Simulation summary

Sr3Pt8Ag (R3m)
functional: DFT-r2SCAN
bare plasma frequency ω_pl: 4.27 eV
Fermi-surface rms average of v_F: 4.85 ×10⁵ m/s
product of electrical resistivity ρ and carrier mean free path λ: 14.4 ×10⁻¹⁶ Ω m²
minimum plasma frequency: 4.23 eV
largest principal value of ω_p: 4.34 eV
product of resistivity and electron mean free path along the most favourable axis: 13.2 ×10⁻¹⁶ Ω m²

Nb4C2SbS (P-6m2)
functional: DFT-r2SCAN
bare plasma frequency ω_pl: 4.57 eV
Fermi-surface rms average of v_F: 5.20 ×10⁵ m/s
product of electrical resistivity ρ and carrier mean free path λ: 13.2 ×10⁻¹⁶ Ω m²
minimum plasma frequency: 3.79 eV
largest principal value of ω_p: 4.92 eV
product of resistivity and electron mean free path along the most favourable axis: 12.0 ×10⁻¹⁶ Ω m²

LaMgGa (Pnma)
functional: DFT-r2SCAN
bare plasma frequency ω_pl: 2.54 eV
Fermi-surface rms average of v_F: 5.37 ×10⁵ m/s
product of electrical resistivity ρ and carrier mean free path λ: 43.5 ×10⁻¹⁶ Ω m²
minimum plasma frequency: 2.42 eV
largest principal value of ω_p: 2.73 eV
product of resistivity and electron mean free path along the most favourable axis: 38.2 ×10⁻¹⁶ Ω m²

Hf5Ir6Zn (Immm)
functional: DFT-r2SCAN
bare plasma frequency ω_pl: 4.60 eV
Fermi-surface rms average of v_F: 5.78 ×10⁵ m/s
product of electrical resistivity ρ and carrier mean free path λ: 14.3 ×10⁻¹⁶ Ω m²
minimum plasma frequency: 2.44 eV
largest principal value of ω_p: 7.18 eV
product of resistivity and electron mean free path along the most favourable axis: 6.07 ×10⁻¹⁶ Ω m²

LaCu6Au6 (Immm)
functional: DFT-r2SCAN
bare plasma frequency ω_pl: 4.72 eV
Fermi-surface rms average of v_F: 6.79 ×10⁵ m/s
product of electrical resistivity ρ and carrier mean free path λ: 15.8 ×10⁻¹⁶ Ω m²
minimum plasma frequency: 3.94 eV
largest principal value of ω_p: 5.26 eV
product of resistivity and electron mean free path along the most favourable axis: 13.7 ×10⁻¹⁶ Ω m²

La3Al2O7 (I4/mmm)
functional: DFT-r2SCAN
bare plasma frequency ω_pl: 1.88 eV
Fermi-surface rms average of v_F: 2.87 ×10⁵ m/s
product of electrical resistivity ρ and carrier mean free path λ: 47.4 ×10⁻¹⁶ Ω m²
minimum plasma frequency: 0.45 eV
largest principal value of ω_p: 2.28 eV
product of resistivity and electron mean free path along the most favourable axis: 33.3 ×10⁻¹⁶ Ω m²

La3SbN (Cmmm)
functional: r²SCAN+rVV10
bare plasma frequency ω_pl: 2.73 eV
Fermi-surface rms average of v_F: 3.51 ×10⁵ m/s
product of electrical resistivity ρ and carrier mean free path λ: 24.6 ×10⁻¹⁶ Ω m²
minimum plasma frequency: 2.02 eV
largest principal value of ω_p: 3.47 eV
product of resistivity and electron mean free path along the most favourable axis: 15.5 ×10⁻¹⁶ Ω m²

Y6IrCu5 (Cmmm)
functional: DFT-r2SCAN
bare plasma frequency ω_pl: 4.17 eV
Fermi-surface rms average of v_F: 4.61 ×10⁵ m/s
product of electrical resistivity ρ and carrier mean free path λ: 13.9 ×10⁻¹⁶ Ω m²
minimum plasma frequency: 4.07 eV
largest principal value of ω_p: 4.23 eV
product of resistivity and electron mean free path along the most favourable axis: 13.5 ×10⁻¹⁶ Ω m²

Mg8NiIn5 (I-4)
functional: DFT-r2SCAN
bare plasma frequency ω_pl: 3.97 eV
Fermi-surface rms average of v_F: 6.61 ×10⁵ m/s
product of electrical resistivity ρ and carrier mean free path λ: 22.3 ×10⁻¹⁶ Ω m²
minimum plasma frequency: 3.62 eV
largest principal value of ω_p: 4.14 eV
product of resistivity and electron mean free path along the most favourable axis: 21.6 ×10⁻¹⁶ Ω m²

CuGaTiSe3 (Cmcm)
functional: DFT-r2SCAN
bare plasma frequency ω_pl: 0.66 eV
Fermi-surface rms average of v_F: 2.24 ×10⁵ m/s
product of electrical resistivity ρ and carrier mean free path λ: 292 ×10⁻¹⁶ Ω m²
minimum plasma frequency: 0.20 eV
largest principal value of ω_p: 1.01 eV
product of resistivity and electron mean free path along the most favourable axis: 131 ×10⁻¹⁶ Ω m²

Rh2TaSi (I4/mmm)
functional: DFT-r2SCAN
bare plasma frequency ω_pl: 4.47 eV
Fermi-surface rms average of v_F: 4.40 ×10⁵ m/s
product of electrical resistivity ρ and carrier mean free path λ: 12.0 ×10⁻¹⁶ Ω m²
minimum plasma frequency: 4.34 eV
largest principal value of ω_p: 4.71 eV
product of resistivity and electron mean free path along the most favourable axis: 11.2 ×10⁻¹⁶ Ω m²

V3Mo2Rh (P4/mmm)
functional: DFT-r2SCAN
bare plasma frequency ω_pl: 3.80 eV
Fermi-surface rms average of v_F: 3.28 ×10⁵ m/s
product of electrical resistivity ρ and carrier mean free path λ: 13.1 ×10⁻¹⁶ Ω m²
minimum plasma frequency: 3.35 eV
largest principal value of ω_p: 4.00 eV
product of resistivity and electron mean free path along the most favourable axis: 11.8 ×10⁻¹⁶ Ω m²

ScZnAl (P-6m2)
functional: DFT-r2SCAN
bare plasma frequency ω_pl: 5.01 eV
Fermi-surface rms average of v_F: 5.12 ×10⁵ m/s
product of electrical resistivity ρ and carrier mean free path λ: 11.3 ×10⁻¹⁶ Ω m²
minimum plasma frequency: 4.76 eV
largest principal value of ω_p: 5.48 eV
product of resistivity and electron mean free path along the most favourable axis: 9.58 ×10⁻¹⁶ Ω m²

Ba3Ag2Al7 (R-3m)
functional: DFT-r2SCAN
bare plasma frequency ω_pl: 4.15 eV
Fermi-surface rms average of v_F: 6.06 ×10⁵ m/s
product of electrical resistivity ρ and carrier mean free path λ: 18.2 ×10⁻¹⁶ Ω m²
minimum plasma frequency: 3.90 eV
largest principal value of ω_p: 4.27 eV
product of resistivity and electron mean free path along the most favourable axis: 17.5 ×10⁻¹⁶ Ω m²

Ba2Zn2Al3 (C2/m)
functional: DFT-r2SCAN
bare plasma frequency ω_pl: 3.30 eV
Fermi-surface rms average of v_F: 4.45 ×10⁵ m/s
product of electrical resistivity ρ and carrier mean free path λ: 22.6 ×10⁻¹⁶ Ω m²
minimum plasma frequency: 1.77 eV
largest principal value of ω_p: 4.28 eV
product of resistivity and electron mean free path along the most favourable axis: 16.1 ×10⁻¹⁶ Ω m²

Fe2Co (C2/m)
functional: DFT-r2SCAN
bare plasma frequency ω_pl: 6.45 eV
Fermi-surface rms average of v_F: 7.25 ×10⁵ m/s
product of electrical resistivity ρ and carrier mean free path λ: 10.2 ×10⁻¹⁶ Ω m²
minimum plasma frequency: 6.38 eV
largest principal value of ω_p: 6.57 eV
product of resistivity and electron mean free path along the most favourable axis: 10.0 ×10⁻¹⁶ Ω m²